DFT results

Sr2Ni2As2N (C2/m), (010) face, 7.9 Å film by r²SCAN → vacuum work function 3.8 eV
D022 TaAl3 (I4/mmm), point defect Zr_Ta, 1 in 9 by r2SCAN+SOC → mean density of states in a window of roughly ±0.4 eV centred on EF 0.186 states/eV per atom
Li3AgF4 (Pm-3m) by PBEsol → Debye temperature derived from elastic moduli 350.6 K
MgZr2As2 (P4/mbm) by r²SCAN → length of lattice vector a 7.342 angstrom, cell parameter along the c axis 3.606 angstrom, ρ 6.091 g cm⁻³, average nearest-neighbour interatomic distance 2.789 angstrom, minimum interatomic distance 2.787 angstrom
Nb3V (Fm-3m) by PBEsol → bulk modulus K 182 GPa
FeCoSi (P-62m), neutral Fe vacancy, 27-atom cell, from the pure elements by AM05 (remark: doubtful: it includes the strain energy of another functional's geometry) → defect formation energy 1.8 eV
LaCu2Bi2S2O4 (C2/m), point defect I_S, 1 in 8 by HSE06+D3(BJ) → mean density of states in a window of roughly ±0.4 eV centred on EF 0.202 states/eV per atom
Sr2SnO4 (P4_2/ncm), point defect Cr_Sn, 1 in 4 by HSE06 → calculated E_gap (HOMO-LUMO) 2.472 eV, net spin magnetic moment per cell 2 μ_B, largest local spin magnetic moment μ_spin 1.806 μ_B
Ir2O2F3 (C2/c), (001) face, 8.1 Å film by PBEsol → vacuum work function 6.2 eV
Ba7Bi3O2 (I4/mmm), point defect B_i⁰, 24-atom cell, from the pure elements by PBEsol → defect formation energy 2.2 eV
MnMoPtNi (Pmmm) by PBEsol (remark: doubtful) → atomic volume 13 Å^3/atom
ScHfCu, (100) film, about 8 Å thick, with Ni for the outermost Cu by PBEsol → net magnetization 0.1 μ_B/atom